Simulation summary

HSE06 on r²SCAN+rVV10 geometries run on the 180° domain wall on (010) in polar orthorhombic (Pca21) Hf0.75Zr0.25O2, with the tetragonal pattern kept and the polar layers in register, cations ordered with one Zr in each 12-atom cell (remark: not checked against measurements) finished: domain wall energy per unit area = 343.7 mJ/m², domain-wall migration barrier for a one-step shift of the whole wall, with O staying in its cation tetrahedron = 59.8 mJ/m²
LDA on r²SCAN+rVV10 geometries run on 180° DW on (21-30) in wurtzite-type Ga0.750Sc0.250N, array of kinks spaced 2.5 cells apart on an IDB*, wall moves as the kinks move, one random distribution of the atoms over 216 sites (remark: not checked against measurements) finished: domain wall energy per unit area = 280 mJ/m²
HSE06 on r²SCAN+rVV10 geometries run on 180° domain wall on (110) in polar orthorhombic (Pca21) Zr0.75Hf0.25O2, with the tetragonal pattern reversed and the polar layers in register, cations ordered with one Hf in each 12-atom cell (remark: not checked against measurements) finished: domain wall energy per unit area = 194.8 mJ/m², collective domain-wall motion barrier (one step, O crossing the cation plane) = 56.4 mJ/m²
r²SCAN+rVV10 run on 180° domain wall on (100) in polar orthorhombic (Pca21) HfO2, with the tetragonal pattern reversed and the polar layers in register, at -1% biaxial strain across the polar axis (remark: not checked against measurements) finished: domain wall energy per unit area = 226.3 mJ/m², collective domain-wall motion barrier (one step, O crossing the cation plane) = 37.8 mJ/m², field that removes the barrier for the whole wall to move at 0 K (with oxygen crossing the cation plane) = 4.1 MV/cm, change in polarisation across the wall, with O crossing the cation plane = 134.8 μC cm⁻², expansion across the domain wall = -5 pm
PBEsol run on 180° DW on (31-40) in wurtzite-type AlN, kinked IDB*, kink spacing 3½ cells, migrating by kink motion, +1% biaxial strain perpendicular to the polar axis (remark: not checked against measurements) finished: domain wall energy per unit area = 266.3 mJ/m², ΔE‡ for a one-step displacement of the whole domain wall, per wall area = 120.2 mJ/m², difference in polarization between the domains on either side of the wall = 257.5 μC cm⁻²
r2SCAN run on 180° domain wall on (010) in polar orthorhombic (Pca21) Hf0.5Zr0.5O2, with the tetragonal pattern kept and the polar layers in register, cations ordered in planes that alternate along c, at -1% biaxial strain across the polar axis (remark: not checked against measurements) finished: domain wall energy per unit area = 380.7 mJ/m², domain-wall migration barrier for a one-step shift of the whole wall, with O staying in its cation tetrahedron = 35.4 mJ/m², polarisation jump ΔP across the wall, oxygen not leaving its cation tetrahedron = 110.7 μC cm⁻²
LDA on r²SCAN+rVV10 geometries run on 180° DW on (10-10) in wurtzite-type BeO, IDB* zigzag inversion domain boundary, -2% biaxial strain perpendicular to the c axis (remark: not checked against measurements) finished: domain wall energy per unit area = 274.2 mJ/m², ΔE‡ for a one-step displacement of the whole domain wall, per wall area = 611.8 mJ/m²
r²SCAN+rVV10 run on 180° DW on (21-30) in wurtzite-type GaP, kinked IDB*, kink spacing 2½ cells, migrating by kink motion, +3% biaxial strain perpendicular to the polar axis (remark: not checked against measurements) finished: domain wall energy per unit area = 243.2 mJ/m², ΔE‡ for a one-step displacement of the whole domain wall, per wall area = 171.9 mJ/m², difference in polarization between the domains on either side of the wall = 179.7 μC cm⁻²
r2SCAN run on 180° DW on (11-20) in wurtzite-type MgSe, inversion domain boundary running along the armchair direction (remark: not checked against measurements) finished: domain wall energy per unit area = 88.2 mJ/m², ΔE‡ for a one-step displacement of the whole domain wall, per wall area = 96.2 mJ/m², difference in polarization between the domains on either side of the wall = 100.4 μC cm⁻²
HSE06 on r²SCAN+rVV10 geometries run on 180° DW on (11-20) in wurtzite-type Al0.917Mg0.042Hf0.042N, a-plane (armchair) inversion domain boundary, one random occupation of 240 lattice sites (remark: not checked against measurements) finished: domain wall energy per unit area = 263 mJ/m², mean areal energy barrier for flat-wall motion over one step = 286 mJ/m²
r2SCAN run on 180° domain wall on (010) in polar orthorhombic (Pca21) ZrO2, with the tetragonal pattern reversed and the polar layers in register, which is locally Pbca, strained across the polar axis by -1.5% along a and 0% along b (remark: not checked against measurements) finished: domain wall energy per unit area = -24.7 mJ/m², domain-wall migration barrier for a one-step shift of the whole wall, with O staying in its cation tetrahedron = 394.7 mJ/m², polarisation jump ΔP across the wall, oxygen not leaving its cation tetrahedron = 108.4 μC cm⁻²
PBEsol run on 180° DW on (31-40) in wurtzite-type BN, kinked IDB*, kink spacing 3½ cells, migrating by kink motion, -2% biaxial strain perpendicular to the polar axis (remark: not checked against measurements) finished: domain wall energy per unit area = 996.6 mJ/m², ΔE‡ for a one-step displacement of the whole domain wall, per wall area = 478.7 mJ/m², difference in polarization between the domains on either side of the wall = 441.7 μC cm⁻²
HSE06 on r²SCAN+rVV10 geometries run on the 180° domain wall on (11-20) in wurtzite Al0.917Yb0.083N, the armchair inversion boundary, one random arrangement of 240 sites (remark: not checked against measurements) finished: domain wall energy per unit area = 246 mJ/m², mean areal energy barrier for flat-wall motion over one step = 273 mJ/m²
LDA on r²SCAN+rVV10 geometries run on 180° domain wall on (10-10) in R3c LiTaO3, X-wall, -3% biaxial strain in the basal plane (remark: not checked against measurements; the cell's two walls differ) finished: domain wall energy per unit area = 101.4 mJ/m², ΔE‡ for a one-step displacement of the whole domain wall, per wall area = 33.6 mJ/m²
HSE06 on r²SCAN+rVV10 geometries run on the 180° domain wall on (11-20) in wurtzite Al0.750Gd0.250N, the armchair inversion boundary, one random arrangement of 240 sites (remark: not checked against measurements) finished: domain wall energy per unit area = 228 mJ/m², mean areal energy barrier for flat-wall motion over one step = 182 mJ/m²
LDA on r²SCAN+rVV10 geometries run on 180° DW on (11-20) in wurtzite-type LiI, inversion domain boundary running along the armchair direction (remark: not checked against measurements) finished: domain wall energy per unit area = 34.4 mJ/m², ΔE‡ for a one-step displacement of the whole domain wall, per wall area = 35.0 mJ/m²
LDA on r²SCAN+rVV10 geometries run on 180° DW on (10-10) in wurtzite-type CuBr, IDB* zigzag inversion domain boundary, -3% biaxial strain perpendicular to the c axis (remark: not checked against measurements; a lower form on the path isn't counted) finished: domain wall energy per unit area = -72.4 mJ/m²
r2SCAN run on 180° DW on (11-20) in wurtzite-type ZnO, armchair domain wall between opposite polarities, -4% biaxial strain transverse to the polar axis (remark: not checked against measurements) finished: domain wall energy per unit area = 248.6 mJ/m², ΔE‡ for a one-step displacement of the whole domain wall, per wall area = 218.9 mJ/m², difference in polarization between the domains on either side of the wall = 205.4 μC cm⁻²
PBEsol on r²SCAN+rVV10 geometries run on 180° DW on (21-30) in wurtzite-type Al0.917B0.083N, array of kinks spaced 2.5 cells apart on an IDB*, wall moves as the kinks move, one random distribution of the atoms over 216 sites (remark: not checked against measurements) finished: domain wall energy per unit area = 278 mJ/m²
HSE06 on r²SCAN+rVV10 geometries run on the 180° domain wall on (10-10) in wurtzite Al0.833Zn0.083Hf0.083N, the zigzag inversion boundary IDB*, one random arrangement of 216 sites (remark: not checked against measurements) finished: domain wall energy per unit area = 205 mJ/m², mean areal energy barrier for flat-wall motion over one step = 360 mJ/m²
PBEsol run on the 180° domain wall on (11-20) in wurtzite GaN, the armchair inversion boundary, at +3% biaxial strain across the polar axis (remark: not checked against measurements) finished: domain wall energy per unit area = 305.7 mJ/m², ΔE‡ for a one-step displacement of the whole domain wall, per wall area = 244.8 mJ/m², difference in polarization between the domains on either side of the wall = 246.4 μC cm⁻²
HSE06 on r²SCAN+rVV10 geometries run on the 180° domain wall on (010) in polar orthorhombic (Pca21) Hf0.375Zr0.625O2, with the tetragonal pattern kept and the polar layers in register, one random arrangement of 216 sites (remark: not checked against measurements) finished: domain wall energy per unit area = 294 mJ/m², mean barrier for the wall to move one step, held flat (with oxygen staying in its cation tetrahedron) = 34 mJ/m²
r²SCAN+rVV10 run on 180° domain wall on (010) in polar orthorhombic (Pca21) Hf0.944Ti0.056O2, tetragonal pattern uninterrupted at the wall, in-register polar layers, 216-site random-alloy model, one configuration only (remark: not checked against measurements) finished: domain wall energy per unit area = 378 mJ/m², mean barrier for the wall to move one step, held flat (with oxygen staying in its cation tetrahedron) = 78 mJ/m²
PBEsol on r²SCAN+rVV10 geometries run on 180° DW on (11-20) in wurtzite-type Al0.500Sc0.250Ga0.250N, a-plane (armchair) inversion domain boundary, one random occupation of 240 lattice sites (remark: not checked against measurements) finished: domain wall energy per unit area = 214 mJ/m², mean areal energy barrier for flat-wall motion over one step = 193 mJ/m²
PBEsol run on 180° DW on (11-20) in wurtzite-type SiC, inversion domain boundary running along the armchair direction (remark: not checked against measurements) finished: domain wall energy per unit area = 544.7 mJ/m², ΔE‡ for a one-step displacement of the whole domain wall, per wall area = 543.9 mJ/m², difference in polarization between the domains on either side of the wall = 381.6 μC cm⁻²
PBEsol run on the 180° domain wall on (10-10) in wurtzite MgS, the zigzag inversion boundary IDB*, at +3% biaxial strain across the polar axis (remark: not checked against measurements) finished: domain wall energy per unit area = 59.3 mJ/m², ΔE‡ for a one-step displacement of the whole domain wall, per wall area = 100.1 mJ/m², difference in polarization between the domains on either side of the wall = 91.9 μC cm⁻²
r²SCAN+rVV10 run on 180° DW on (10-10) in wurtzite-type Al0.926Zn0.037Hf0.037N, IDB* boundary (zigzag), random-alloy model with 216 sites, one configuration only (remark: not checked against measurements) finished: domain wall energy per unit area = 234 mJ/m², mean areal energy barrier for flat-wall motion over one step = 487 mJ/m²
LDA on r²SCAN+rVV10 geometries run on the 180° domain wall on (10-10) in wurtzite Ga0.815Sc0.185N, the zigzag inversion boundary IDB*, one random arrangement of 216 sites (remark: not checked against measurements) finished: domain wall energy per unit area = 254 mJ/m², mean areal energy barrier for flat-wall motion over one step = 433 mJ/m²
LDA on r²SCAN+rVV10 geometries run on 180° DW on (10-10) in wurtzite-type Zn0.917Cd0.083O, IDB* boundary (zigzag), random-alloy model with 216 sites, one configuration only (remark: not checked against measurements) finished: domain wall energy per unit area = 169 mJ/m², mean areal energy barrier for flat-wall motion over one step = 264 mJ/m²
r²SCAN on r²SCAN+rVV10 geometries run on 180° DW on (10-10) in wurtzite-type Zn0.833Ca0.167O, IDB* boundary (zigzag), random-alloy model with 216 sites, one configuration only (remark: not checked against measurements) finished: domain wall energy per unit area = 133 mJ/m²
r²SCAN+rVV10 run on 180° ferroelectric domain wall on (110) in tetragonal PbTiO3 (remark: not checked against measurements) finished: domain wall energy per unit area = 192.7 mJ/m², ΔE‡ for a one-step displacement of the whole domain wall, per wall area = 112.2 mJ/m², difference in polarization between the domains on either side of the wall = 193.3 μC cm⁻², expansion across the domain wall = 1 pm, largest Bloch-like polar displacement in the wall = 0.01 Å
HSE06 on r²SCAN+rVV10 geometries run on 180° DW on (11-20) in wurtzite-type Al0.167Ga0.833N, a-plane (armchair) inversion domain boundary, one random occupation of 240 lattice sites (remark: not checked against measurements) finished: domain wall energy per unit area = 363 mJ/m², mean areal energy barrier for flat-wall motion over one step = 336 mJ/m²